Computed values

vacuum-separated HfO2 (001) slab containing 6 cation planes and constructed from the non-centrosymmetric orthorhombic structure (space group Pca2_1), 1 O²⁻ relocated to the positive face from the negative face for every 52 Å², 1 by 2 surface cell, polar direction parallel to c by r²SCAN+rVV10 (remark: not checked against measurements) => d_1,2 (cation layers numbered from the P+ surface) 2.552 angstrom, d_2,3 (cation layers numbered from the P+ surface) 2.482 angstrom, d_3,4 (cation layers numbered from the P+ surface) 2.493 angstrom, d_4,5 (cation layers numbered from the P+ surface) 2.526 angstrom, d_5,6 (cation layers numbered from the P+ surface) 2.698 angstrom
a free-standing (001) film of 6 cation layers cut from monoclinic (P21/c) ZrO2, at +1.5% biaxial strain, bare by r²SCAN+rVV10 (remark: not checked against measurements) => separation of cation layers 1 and 2 (layer 1 outermost, mean of the two faces) 2.631 angstrom, separation of cation layers 2 and 3 (layer 1 outermost, mean of the two faces) 2.616 angstrom, separation of cation layers 3 and 4 (layer 1 outermost, mean of the two faces) 2.610 angstrom
free-standing (-111) slab of monoclinic (P21/c) Hf0.5Zr0.5O2 with 8 cation layers, alternating Hf and Zr planes, in-plane lattice parameters relaxed, as-cut areas used, clean surfaces by r²SCAN+rVV10 (remark: not checked against measurements) => cation sublattice layer spacing L1–L2 (L1 at the face with the higher vacuum level E_vac) 3.170 angstrom, cation sublattice layer spacing L2–L3 (L1 at the face with the higher vacuum level E_vac) 3.162 angstrom, cation sublattice layer spacing L3–L4 (L1 at the face with the higher vacuum level E_vac) 3.161 angstrom, cation sublattice layer spacing L4–L5 (L1 at the face with the higher vacuum level E_vac) 3.161 angstrom, cation sublattice layer spacing L5–L6 (L1 at the face with the higher vacuum level E_vac) 3.162 angstrom, cation sublattice layer spacing L6–L7 (L1 at the face with the higher vacuum level E_vac) 3.164 angstrom